{"compound": "1T-PtTe2(0001) on top of face-centered cubic Au(111), fit 2", "method": "r2SCAN+rVV10", "work of separation [J/m²]": 1.07, "minimum atom–atom distance between film and substrate [Å]": 2.71, "contact potential difference Φ(PtTe2) − Φ(Au) [eV]": -0.772}
{"compound": "P-3m1 Nd2O2S(01-11) on F-43m GaAs(110), fit 3", "method": "r2SCAN+rVV10 with HSE06 band edges", "remark": "4f levels left out", "valence band offset ΔEv (positive if lower in GaAs) [eV]": -1.57, "conduction band offset ΔEc (positive if lower in GaAs) [eV]": 1.01}
{"compound": "1L-LaOCl/1L-MoSTe", "method": "r2SCAN+rVV10 with HSE06 band edges", "conduction band offset ΔEc (positive if lower in MoSTe) [eV]": 1.08}
{"compound": "SnSe2 on PtSeS", "method": "r2SCAN+rVV10 with HSE06 band edges", "remark": "this method failed a lab check: barrier for holes", "valence band offset ΔEv (positive if lower in SnSe2) [eV]": -0.134}
{"compound": "Cmcm Pd3S(001) on P63/mmc Ru(10-10)", "method": "r2SCAN+rVV10", "work of separation [J/m²]": 3.52, "minimum atom–atom distance between film and substrate [Å]": 2.26, "contact potential difference Φ(Pd3S) − Φ(Ru) [eV]": 0.202}
{"compound": "NiSi/BeTe(110)", "method": "r²SCAN", "interface energy E_int [J/m²]": 1.53}
{"compound": "P6/mmm YbSi2(10-11) on Amm2 BaTiO3(010)", "method": "r2SCAN+rVV10", "remark": "this method failed a lab check: work of separation", "work of separation [J/m²]": 1.44}
{"compound": "PdBi2/GaSe monolayer contact", "method": "r2SCAN+rVV10 with HSE06 band edges", "remark": "this method failed a lab check: a barrier's change between two contacts, against spectra", "electron Schottky barrier [eV]": 0.513, "hole Schottky barrier [eV]": 2.47}
{"compound": "cubic perovskite KMgH3(100)/cubic InP(100) interface, fit 2", "method": "r2SCAN+rVV10 with HSE06 band edges", "valence band offset ΔEv (positive if lower in InP) [eV]": -0.951, "conduction band offset ΔEc (positive if lower in InP) [eV]": 1.28}
{"compound": "1L-MoSeTe/1L-WSe2", "method": "HSE06 with r2SCAN's spin-orbit shift", "computed band gap Eg of WSe2 [eV]": 1.72, "computed band gap Eg of MoSeTe [eV]": 1.59}
{"compound": "Pt(111) deposited on La2SiO5(100)", "method": "r2SCAN+rVV10", "interfacial distance [Å]": 2.27}
{"compound": "Cr(110) on Ga2O3(0001) (corundum structure)", "method": "r2SCAN+rVV10 with HSE06 band edges", "electron Schottky barrier [eV]": 1.25}
{"compound": "SrTi0.75Ge0.25O3/KTa0.75Nb0.25O3 on SrTiO3(001)", "method": "a dielectric-dependent hybrid+SOC", "remark": "this method failed a lab check: barrier for electrons", "conduction band offset ΔEc (positive if lower in SrTi0.75Ge0.25O3) [eV]": -0.372}
{"compound": "Pmc21 InGaN2(010) [wurtzite (10-10)] on Cmcm Ta3N5(110)", "method": "r2SCAN+rVV10", "work of separation [J/m²]": 2.46, "minimum atom–atom distance between film and substrate [Å]": 2.11, "interface dipole [eV]": -0.791}
{"compound": "Al0.4375Ga0.5625As/Al0.1875Ga0.8125As0.5625Sb0.4375 heterojunction grown on GaAs(001)", "method": "HSE06+SOC", "conduction band offset ΔEc (positive if lower in Al0.4375Ga0.5625As) [eV]": -0.0604, "valence band offset ΔEv (positive if lower in Al0.1875Ga0.8125As0.5625Sb0.4375) [eV]": -0.765, "computed band gap Eg of Al0.4375Ga0.5625As [eV]": 1.92, "computed band gap Eg of Al0.1875Ga0.8125As0.5625Sb0.4375 [eV]": 1.09}
{"compound": "film of hexagonal WC(10-10) on tetragonal FeF2(001)", "method": "r2SCAN+rVV10 with HSE06 band edges", "remark": "this method failed a lab check: a barrier's change between two metals on one substrate", "electron Schottky barrier [eV]": 2.03, "hole Schottky barrier [eV]": 1.68}
{"compound": "In0.5625Al0.4375As0.3125P0.6875/In0.75Al0.25As on InP(001)", "method": "HSE06+SOC", "conduction band offset ΔEc (positive if lower in In0.5625Al0.4375As0.3125P0.6875) [eV]": -0.549, "valence band offset ΔEv (positive if lower in In0.75Al0.25As) [eV]": -0.373, "computed band gap Eg of In0.5625Al0.4375As0.3125P0.6875 [eV]": 1.80, "computed band gap Eg of In0.75Al0.25As [eV]": 0.878}
{"compound": "cubic ZnTe(110)/β-BeO2H2(001) interface", "method": "r2SCAN+rVV10 with HSE06 band edges", "valence band offset ΔEv (positive if lower in BeO2H2) [eV]": 4.22, "conduction band offset ΔEc (positive if lower in BeO2H2) [eV]": -1.35}
{"compound": "face-centered cubic Au(111) on top of hexagonal La(0001), fit 2", "method": "r2SCAN+rVV10", "work of separation [J/m²]": 3.07, "minimum atom–atom distance between film and substrate [Å]": 2.93, "contact potential difference Φ(Au) − Φ(La) [eV]": 1.99}
{"compound": "Ir(100)/PtS2 monolayer contact", "method": "r2SCAN+rVV10 with HSE06 band edges", "remark": "the sheet didn't stay whole; this method failed a lab check: a barrier's change between two contacts, against spectra", "electron Schottky barrier [eV]": 1.20, "hole Schottky barrier [eV]": 1.45}
{"compound": "Pnma BiCuS2(001) on F-43m InP(100)", "method": "r2SCAN+rVV10 with HSE06 band edges", "valence band offset ΔEv (positive if lower in InP) [eV]": -0.122, "conduction band offset ΔEc (positive if lower in InP) [eV]": -0.302}
{"compound": "4H SiC(11-20) on top of wurtzite-derived Zn2PN3(100)", "method": "r2SCAN+rVV10", "work of separation [J/m²]": 3.68, "minimum atom–atom distance between film and substrate [Å]": 1.83, "interface dipole [eV]": 1.99}
{"compound": "V3C", "space_group": "Cmcm, orthorhombic", "method": "r²SCAN", "mass density [g/cm^3]": 6.38, "E_compound − E_competing phases [meV atom⁻¹]": 29, "cohesive energy of the solid [eV/atom]": 5.81, "density of states at the Fermi energy [per eV per atom]": 0.46}
{"compound": "ThBC", "space_group": "P4122, tetragonal", "method": "r2SCAN+rVV10", "r2SCAN+rVV10 work of adhesion to MgO(001) [J/m²]": 0.78, "specific interfacial energy σ with the (001) face of MgO calculated using r2SCAN+rVV10 [J/m²]": 2.38, "wetting ratio with the (001) surface of MgO calculated using r2SCAN with rVV10 nonlocal correlation": 0.21}
{"compound": "MgCu2-type YNi2(100) on top of orthorhombic Sb2S3(100)", "method": "r2SCAN+rVV10", "minimum atom–atom distance between film and substrate [Å]": 2.16, "interface dipole [eV]": -1.66}
{"compound": "R32 Ni3Se2(11-20) on I-42d ZnGeAs2(101)", "method": "r2SCAN+rVV10 with HSE06 band edges", "remark": "this method failed a lab check: a barrier's change between two metals on one substrate", "electron Schottky barrier [eV]": 0.706, "hole Schottky barrier [eV]": 0.316}
{"compound": "face-centered cubic Au(100) on top of triclinic HfZrO4(110) [baddeleyite (110)]", "method": "r2SCAN+rVV10", "minimum atom–atom distance between film and substrate [Å]": 2.37, "interface dipole [eV]": 0.902}
{"compound": "orthorhombic La2TiO5(100) on top of tetragonal Ga2AsP(100) [zincblende (110)], fit 2", "method": "r2SCAN+rVV10", "work of separation [J/m²]": 1.67, "minimum atom–atom distance between film and substrate [Å]": 1.88, "interface dipole [eV]": -2.01}
{"compound": "phosphorene on In2Se3-oct", "method": "r2SCAN+rVV10", "remark": "unreliable, as it has next to no gap", "binding energy per unit area [meV/Å²]": 15.9, "interlayer distance [Å]": 3.42, "interface dipole [eV]": -0.317}
{"compound": "TaNb2Te6", "space_group": "C2/m, monoclinic", "method": "r2SCAN+rVV10", "bulk modulus B0 [GPa]": 42}
{"compound": "Im-3m V(111) on P63/mmc WS2(0001)", "method": "r2SCAN+rVV10 with HSE06 band edges", "remark": "this method failed a lab check: a barrier's change between two metals on one substrate", "electron Schottky barrier [eV]": 0.626, "hole Schottky barrier [eV]": 0.878}
{"compound": "orthorhombic GeS(100)/rhombohedral RbSmO2(10-11) interface, fit 2", "method": "r2SCAN+rVV10 with HSE06 band edges", "remark": "4f levels left out", "valence band offset ΔEv (positive if lower in RbSmO2) [eV]": 1.71, "conduction band offset ΔEc (positive if lower in RbSmO2) [eV]": -1.48}